RPBE run on Σ13[001](510) symmetrical tilt grain boundary in FCC copper (remark: not checked against measurements) finished: work of separation = 1.92 J/m²